β-Si3N4(0001) with surface group densities of 6.0 nm⁻² for NH2 and 6.0 nm⁻² for NH, etch step (*N)SiF3 + SF4(g) → *N(SF3) + SiF4(g) (SF4 breaking the last Si-N back bond; once the site has reacted with 2 HF; the site also has a dative bond), A_cell = 1.50 nm² by r2SCAN+rVV10 (remark: other bonds change too; the reference surface relaxed to a lower form; the saddle covers only a later part of the step) → ZPE correction to the activation energy from the adsorbed state -0.01 eV, ZPE correction to the transition-state energy relative to the separated reactants 0.00 eV
2H-aluminium nitride, Ge_Al–Li_Al, charge +1, spin 1, about C1 symmetry, nucleus: Al with 4 N at 1.87 to 1.90 Å, 4.62 Å from the atom with the most spin by HSE06 (remark: the ground state is unsure) → ²⁷Al quadrupolar coupling constant 5.10 MHz, η 0.47, net spin within the atom's Voronoi cell -0.004 electrons, spin-up minus spin-down s occupation in the atom's PAW sphere -0.003 electrons, atomic p spin population ρ_p (PAW sphere) -0.005 electrons, d-projected spin magnetization within the atom's PAW sphere 0.003 electrons
antiparallel bilayer CaI2 sliding from AbC AcB to AbC BaC stacking, bottom-up stacking notation, uppercase anions by LDA (remark: not checked against measurements) → shear DW energy (FK model) 0.384 eV/nm, line energy of a tensile domain wall in the Frenkel-Kontorova model 0.611 eV/nm, width of a tensile domain wall in the Frenkel–Kontorova model 4.45 nm
amorphous InGaZnO4 of low density (4.75 g/cm³), O atom (of a hydroxyl; neighbours Zn at 2.12 Å (which has 4 O), Zn at 2.13 Å (4 O), In at 2.21 Å (6 O); H at 0.996 Å; 1.0 Å from the defect) at interstitial H (charge +1; as a hydroxyl; nearest metals Zn at 2.5 Å, In at 2.6 Å, Zn at 2.6 Å, In at 2.8 Å and In at 3.0 Å), 1 eV broadening, energy scale calibrated to ZnO's measured peak by r2SCAN with a full core hole (remark: not checked against measurements; a learned potential made the glass) → X-ray absorption cross-section σ at O K-edge peak 1 of 3 0.58 Mb, cross section at the 2nd of 3 maxima in the O K-edge NEXAFS 1.42 Mb, O K-edge XANES intensity at the top of peak 3 of 3 (as a cross section) 0.79 Mb
reaction MoCp(CO)2(NO)* + O* → MoCp(CO)(NO)* + CO2* on Mo(110) precovered with 11.4 O per nm², slab cell with a surface area of 1.75 nm² by harmonic transition-state theory on r2SCAN+rVV10//rev-vdW-DF2 (remark: the same calculation in rev-vdW-DF2 missed its lab check on clean surfaces' barriers; the layer rearranges into a higher form than its reference, and a lower one may exist; the layer rearranges into a lower form than its reference; the layer has a lower arrangement that the search missed; may be too fast, as any rise to the separated fragments isn't counted) → common logarithm of the rate constant of the forward reaction in s⁻¹ per site, at 200 °C and unit coverages -11.2, common logarithm of the rate constant of the forward reaction in s⁻¹ per site, at 300 °C and unit coverages -6.8, common logarithm of the rate constant of the forward reaction in s⁻¹ per site, at 400 °C and unit coverages -3.8
perovskite-phase KNbO3, (111) film at +2% biaxial strain, space group Cm, pseudocubic axes a ≤ b ≤ c, single domain at 0 K and fixed strain by r2SCAN+rVV10 with PBEsol's Born charges and ε∞ (remark: this method missed its lab check) → lowest principal value of the static dielectric constant κ 19.6, second-largest eigenvalue of the total (electronic + ionic) dielectric tensor 31.8, largest principal static dielectric constant 35.6
a-InZnO (In:Zn = 1:3), Zn atom (neighbours O at 1.87, 1.89 and 1.90 Å; nearest metal Zn at 2.72 Å; 3.52 Å from the defect) at interstitial H (charge +1; as a hydroxyl; nearest metals Zn at 2.3 Å, Zn at 2.5 Å, In at 2.6 Å, In at 2.9 Å and Zn at 2.9 Å) by r2SCAN (remark: such values missed their lab check; a learned potential made the glass; includes a lasting rearrangement of the glass) → nuclear quadrupole coupling constant C_Q of ⁶⁷Zn 54.7 MHz, quadrupole asymmetry parameter η 0.21
layered Ruddlesden-Popper perovskite Sr4Zr3O10, epitaxial (001) film at 0% misfit strain, P21/c symmetry, axes referred to the undistorted Ruddlesden-Popper cell, a ≤ b by r2SCAN+rVV10 (remark: this method missed its lab check; the Ruddlesden-Popper cell can't hold tilts that may lower it; r2SCAN+rVV10 missed a lab check of how strain shifts anatase's soft mode) → soft-mode frequency along the a axis 120 1/cm, soft TO mode frequency for E ∥ b 120 1/cm, soft phonon frequency for polarization along c 153 1/cm, soft-mode fraction of the ionic dielectric constant along a 0.19, b-axis soft-mode contribution normalized to the b-axis ionic dielectric constant 0.19, relative contribution of the soft mode to the lattice dielectric constant along c 0.20